compound	space group	system	functional	remark	result	measured
NaO2Y	C2/c	neutral sodium vacancy (V_Na) (site 2 of 2), supercell size: 32 atoms, reference: pure elements	LDA	doubtful: it includes the strain energy of another functional's geometry	formation enthalpy 4.36 eV	-
AgAlZr2	I4/mmm	-	r2SCAN	-	lattice constant a 4.379 Å; unit-cell edge length c 8.161 Å; ρ 6.732 g/cc; mean NN distance 2.993 Å; min. internuclear distance 2.993 Å	-
CoFe6NiPd8	Cmmm	-	BEEF-vdW	doubtful: it includes the strain energy of another functional's geometry	energy of mixing ΔE_mix (reference states: Fe3Pd4Ni and Fe3Pd4Co, both in space group I4/mmm) 1.459 meV/atom	-
Ag4Cu3 (100) surface	I4mm	4.2 Å thick layer	PET-OMat-S (machine-learned potential)	-	surface energy per unit area 1.10 J/m^2	-
MoN	P6_3/mmc	substitutional silver impurity at the molybdenum site (Ag_Mo) (site 2 of 2), substitution level 1/16	PBEsol	-	lattice constant a 2.846 Å; unit-cell edge length c 11.32 Å; average of the 6 shortest interatomic distances from the doping site 2.302 Å; per-atom volume change ΔV/V0 1.431 %	-
Hf4Ni3P8	P-4m2	-	r2SCAN-L	-	DOS near EF (about ±0.4 eV) 0.420 states/eV per atom	-
Be3O4Zn (100) surface	I-42m	6.0 Å thick layer	PBEsol	-	VBM depth below vacuum 6.72 eV	-
Al7Ta6 (10-11) surface	R-3m	8.7 Å thick layer	r2SCAN	-	DOS near EF (about ±0.2 eV) 0.577 states/eV per atom	-
CSi11	P-4m2	substitutional germanium impurity at the silicon site (Ge_Si) (site 4 of 6), substitution level 1/44	rev-vdW-DF2	-	DOS near EF (about ±0.4 eV) 0.053 states/eV per atom	-
Ga3In4Sb7	R3	substitutional sulfur impurity at the antimony site (S_Sb) (site 2 of 3), substitution level 1/14	PBEsol	doubtful	energy of substitution -0.38 eV	-
Ag2As2AuK3	C2/m	-	r2SCAN	-	compression modulus 27 GPa	-
CoNiSi (110) surface	Pnma	7.3 Å thick layer	PET-OMat-S (machine-learned potential)	-	surface energy per unit area 2.31 J/m^2	-
Cl6Fr2NaTl	Fm-3m	substitutional bromine impurity at the chlorine site (Br_Cl), 16.7% Br substitution	r2SCAN+rVV10	doubtful	calculated maximum bandgap in the neighbourhood of the Fermi energy 2.858 eV	-
HNaSeZn	R-3m	substitutional cadmium impurity at the zinc site (Cd_Zn), substitution level 1/8	r2SCAN+D3(BJ)-ATM	-	calculated maximum bandgap in the neighbourhood of the Fermi energy 2.705 eV; calculated energy gap between occupied and unoccupied states 2.705 eV	-
ordered ZnSe0.5Te0.5 (010) surface	Cm	8.3 Å thick layer	HSE06	-	conduction band minimum below the vacuum level 3.27 eV	-
Ag2Al7CaLa2	R3m	-	PET-OMAD-S (machine-learned potential)	-	compression modulus 69 GPa	-
Au2BiCu2Sn3	P3m1	neutral interstitial carbon atom (C_i), 32 atoms/cell	PBEsol	-	DOS near EF (about ±0.4 eV) 0.392 states/eV per atom	-
Pd5Ag4Zn	P4/mmm	(110) surface, 8.0 Å film	HSE12	doubtful	DOS near EF (about ±0.2 eV) 0.208 states/eV per atom	-
AgCsMgSe2	C2/m	neutral silver antisite on the magnesium site (Ag_Mg), 30 atoms/cell	HSE06	-	calculated maximum bandgap in the neighbourhood of the Fermi energy 2.719 eV; calculated energy gap between occupied and unoccupied states 0.000 eV	-
Al5NiPt2Ru2 (110) surface	P4/mmm	6.4 Å thick layer	HSE06	doubtful: it includes the strain energy of another functional's geometry	surface energy per unit area 1.82 J/m^2	-
AlSb	-	substitutional boron impurity at the aluminum site (B_Al), substitution level 1/27	DD-RSH-CAM	-	calculated maximum bandgap in the neighbourhood of the Fermi energy 1.392 eV; calculated energy gap between occupied and unoccupied states 1.392 eV	undoped AlSb (zincblende, F-43m): band gap 1.62 eV
AlCu2FeS4	I-4	-	HSE06	doubtful: it includes the strain energy of another functional's geometry	enthalpy of formation -0.74 eV/atom	-
FeBi2F8	C2/m	(001) surface, 8.8 Å film	HSE06	-	conduction band minimum below the vacuum level 1.62 eV	-
MoPt4 (110) surface	I4/mmm	7.7 Å thick layer	r2SCAN	-	mean NN distance 2.663 Å; distance between the top and bottom atomic planes of the slab 5.711 Å; min. internuclear distance 2.580 Å	-
GeScZn2	P4/mmm	neutral scandium vacancy (V_Sc), supercell size: 32 atoms, reference: pure elements	r2SCAN	doubtful	formation enthalpy 2.73 eV	-
IrRhSiZn	F-43m	-	PBEsol	without LO-TO splitting	highest phonon wavenumber at q = 0 (without LO–TO splitting) 260 cm-1	-
Ba2HgO3	C2/c	-	MACE-MPA-0 (machine-learned potential)	-	enthalpy of formation -1.91 eV/atom	-
Al2GaN6Sc3	P-3m1	neutral scandium vacancy (V_Sc) (site 2 of 2), 48 atoms/cell	HSE06	doubtful: the moment doesn't fit the electron count, so bands are partly filled on this k-mesh	calculated maximum bandgap in the neighbourhood of the Fermi energy 2.011 eV; calculated energy gap between occupied and unoccupied states 0.000 eV; net μ_spin per cell 2.5 Bohr magnetons; largest on-site spin moment 0.263 Bohr magnetons	-
HfS8TiZr2	P3m1	substitutional vanadium impurity at the titanium site, substitution level 1/4	r2SCAN+D3(BJ)-ATM	-	net μ_spin per cell 1 Bohr magnetons; largest on-site spin moment 1.206 Bohr magnetons	-
AlB2 (10-11) surface	P6/mmm	6.1 Å thick layer	SCAN+rVV10	-	work function φ 4.61 eV	-
Au2MgSc (11-20) surface	P6_3/mmc	11.3 Å thick layer	PBEsol	-	DOS near EF (about ±0.2 eV) 0.786 states/eV per atom	-
Pt2Ni3Cu5	P-6m2	-	vdW-DF2	doubtful: it includes the strain energy of another functional's geometry	enthalpy of formation 0.13 eV/atom	-